formula, symmetry, method, result
Hf₂CSi, "P6₃/mmc, #194", PET-OMat-S (machine-learned potential), modulus of rigidity (Hill average) 97.78 GPa; aggregate Young's modulus Y (VRH) 244.2 GPa; stiffness matrix element C11 260.2 GPa; stiffness matrix element C12 98.33 GPa; stiffness matrix element C13 108.1 GPa; stiffness matrix element C33 315.8 GPa
SrScPt₂Zn, "I4̄m2, #119", PET-MAD-S 1.6 (machine-learned potential), modulus of rigidity (Hill average) 29.07 GPa; aggregate Young's modulus Y (VRH) 78.06 GPa; stiffness matrix element C11 106.4 GPa; stiffness matrix element C12 64.04 GPa; stiffness matrix element C13 67.72 GPa; stiffness matrix element C33 138.7 GPa
NiSb₂, "Pa3̄, #205", SevenNet-0 (machine-learned potential), modulus of rigidity (Hill average) 17.23 GPa; aggregate Young's modulus Y (VRH) 48.74 GPa; stiffness matrix element C11 120.8 GPa; stiffness matrix element C12 81.89 GPa; stiffness matrix element C44 15.90 GPa; Poisson's ratio (Hill) 0.414
VPt₄, "I4/m, #87", MEAM (force field), modulus of rigidity (Hill average) 102.6 GPa; aggregate Young's modulus Y (VRH) 274.1 GPa; stiffness matrix element C11 398.8 GPa; stiffness matrix element C12 217.2 GPa; stiffness matrix element C13 230.4 GPa; stiffness matrix element C33 363.6 GPa
WMo2S4Te2, Cm, PET-OMat-S+D3(BJ) (machine-learned potential), modulus of rigidity (Hill average) 37.62 GPa; aggregate Young's modulus Y (VRH) 93.31 GPa; Poisson's ratio (Hill) 0.240
CaYCu₂Ga₄, "Amm2, #38", SevenNet-0 (machine-learned potential), modulus of rigidity (Hill average) 18.48 GPa; aggregate Young's modulus Y (VRH) 51.17 GPa; Poisson's ratio (Hill) 0.385; polycrystalline longitudinal elastic wave velocity v_l 4.019 km s⁻¹; polycrystalline transverse sound velocity 1.741 km s⁻¹; Debye temperature from elastic constants 222.5 K
RbK2Bi, P-6m2, PET-MAD-S 1.6 (machine-learned potential), modulus of rigidity (Hill average) 6.88 GPa; aggregate Young's modulus Y (VRH) 17.10 GPa; stiffness matrix element C11 21.94 GPa; stiffness matrix element C12 8.84 GPa; stiffness matrix element C13 3.65 GPa; stiffness matrix element C33 23.45 GPa
HfAuN, I4/mmm, MACE-MPA-0 (machine-learned potential), modulus of rigidity (Hill average) 50.97 GPa; aggregate Young's modulus Y (VRH) 136.7 GPa; stiffness matrix element C11 227.8 GPa; stiffness matrix element C12 185.4 GPa; stiffness matrix element C13 96.27 GPa; stiffness matrix element C33 155.5 GPa
Mg₂GaBiN₄, "Pmc2₁, #26", DFT (r2SCAN), modulus of rigidity (Hill average) 63.83 GPa; aggregate Young's modulus Y (VRH) 164.4 GPa; Poisson's ratio (Hill) 0.288; polycrystalline longitudinal elastic wave velocity v_l 6.044 km s⁻¹; polycrystalline transverse sound velocity 3.297 km s⁻¹; Debye temperature from elastic constants 459.2 K
Nb₅Fe, "Cmmm, #65", MEAM (force field), modulus of rigidity (Hill average) 40.32 GPa; aggregate Young's modulus Y (VRH) 112.3 GPa; Poisson's ratio (Hill) 0.393; polycrystalline longitudinal elastic wave velocity v_l 5.162 km s⁻¹; polycrystalline transverse sound velocity 2.169 km s⁻¹; Debye temperature from elastic constants 285.1 K
Co2Pt4AuCu, P4mm, SevenNet-l3i5 (machine-learned potential), modulus of rigidity (Hill average) 56.35 GPa; aggregate Young's modulus Y (VRH) 152.8 GPa; stiffness matrix element C11 307.8 GPa; stiffness matrix element C12 100.0 GPa; stiffness matrix element C13 149.9 GPa; stiffness matrix element C33 195.9 GPa
Ti3Cu2Al4, C2/m, PET-OMAD-S (machine-learned potential), modulus of rigidity (Hill average) 70.46 GPa; aggregate Young's modulus Y (VRH) 174.7 GPa; Poisson's ratio (Hill) 0.240; polycrystalline longitudinal elastic wave velocity v_l 6.610 km s⁻¹; polycrystalline transverse sound velocity 3.867 km s⁻¹; Debye temperature from elastic constants 519.7 K
Pd3Au3Ga2, P-62m, PET-MAD-S 1.6 (machine-learned potential), modulus of rigidity (Hill average) 32.65 GPa; aggregate Young's modulus Y (VRH) 90.46 GPa; stiffness matrix element C11 181.6 GPa; stiffness matrix element C12 119.7 GPa; stiffness matrix element C13 117.9 GPa; stiffness matrix element C33 134.8 GPa
Zr₂MoSi₆, "C222, #21", PET-OMat-S (machine-learned potential), modulus of rigidity (Hill average) 100.6 GPa; aggregate Young's modulus Y (VRH) 243.6 GPa; Poisson's ratio (Hill) 0.211; polycrystalline longitudinal elastic wave velocity v_l 7.188 km s⁻¹; polycrystalline transverse sound velocity 4.351 km s⁻¹; Debye temperature from elastic constants 574.0 K
Li₂BaGeO₄, "I4̄2m, #121", rigid-ion Morse (force field), modulus of rigidity (Hill average) 32.16 GPa; aggregate Young's modulus Y (VRH) 84.56 GPa; stiffness matrix element C11 129.1 GPa; stiffness matrix element C12 75.50 GPa; stiffness matrix element C13 42.40 GPa; stiffness matrix element C33 114.0 GPa
VMnFeAl, "F4̄3m, #216", PET-OMat-S (machine-learned potential), modulus of rigidity (Hill average) 103.7 GPa; aggregate Young's modulus Y (VRH) 262.1 GPa; stiffness matrix element C11 300.8 GPa; stiffness matrix element C12 126.7 GPa; stiffness matrix element C44 116.6 GPa; Poisson's ratio (Hill) 0.264
HfZr₂TiN₄, "P3m1, #156", PET-MAD-S 1.6 (machine-learned potential), modulus of rigidity (Hill average) 173.1 GPa; aggregate Young's modulus Y (VRH) 416.2 GPa; stiffness matrix element C11 476.1 GPa; stiffness matrix element C12 99.41 GPa; stiffness matrix element C13 99.66 GPa; stiffness matrix element C33 548.0 GPa
Sr₃NiAu, "C2/m, #12", PET-OMat-S (machine-learned potential), modulus of rigidity (Hill average) 11.91 GPa; aggregate Young's modulus Y (VRH) 29.16 GPa; Poisson's ratio (Hill) 0.224; polycrystalline longitudinal elastic wave velocity v_l 2.582 km s⁻¹; polycrystalline transverse sound velocity 1.540 km s⁻¹; Debye temperature from elastic constants 156.2 K
AgCuIn₂Se₄, "I4̄2m, #121", DFT (PBEsol), modulus of rigidity (Hill average) 18.20 GPa; aggregate Young's modulus Y (VRH) 49.50 GPa; stiffness matrix element C11 73.89 GPa; stiffness matrix element C12 52.91 GPa; stiffness matrix element C13 51.36 GPa; stiffness matrix element C33 71.82 GPa
BeZn₄S₅, "I4̄m2, #119", PET-OMAD-S (machine-learned potential), modulus of rigidity (Hill average) 38.33 GPa; aggregate Young's modulus Y (VRH) 98.98 GPa; stiffness matrix element C11 137.4 GPa; stiffness matrix element C12 34.08 GPa; stiffness matrix element C13 63.32 GPa; stiffness matrix element C33 115.3 GPa
SrPdTe, "I4₁md, #109", PET-OMAD-S (machine-learned potential), modulus of rigidity (Hill average) 22.61 GPa; aggregate Young's modulus Y (VRH) 60.24 GPa; stiffness matrix element C11 87.74 GPa; stiffness matrix element C12 30.98 GPa; stiffness matrix element C13 47.28 GPa; stiffness matrix element C33 131.9 GPa
Rb₂RuI₆, "Fm3̄m, #225", DFT (PBEsol), modulus of rigidity (Hill average) 5.93 GPa; aggregate Young's modulus Y (VRH) 15.67 GPa; stiffness matrix element C11 19.37 GPa; stiffness matrix element C12 12.24 GPa; stiffness matrix element C44 8.35 GPa; maximum local spin moment 1.174 μB
MgAs₃P, "Pc, #7", PET-OMat-S (machine-learned potential), modulus of rigidity (Hill average) 27.31 GPa; aggregate Young's modulus Y (VRH) 68.19 GPa; ω_max(Γ) of the simulation cell 360.7 cm^-1; enthalpy of mixing ΔH_mix from the P21/c end members MgP₄ and MgAs₄ 22.85 meV atom⁻¹; Poisson's ratio (Hill) 0.248; polycrystalline longitudinal elastic wave velocity v_l 4.492 km s⁻¹
Ni₂MoGe₃, "Pmc2₁, #26", PET-OMat-S (machine-learned potential), modulus of rigidity (Hill average) 75.81 GPa; aggregate Young's modulus Y (VRH) 194.9 GPa; Poisson's ratio (Hill) 0.285; polycrystalline longitudinal elastic wave velocity v_l 5.502 km s⁻¹; polycrystalline transverse sound velocity 3.014 km s⁻¹; Debye temperature from elastic constants 412.2 K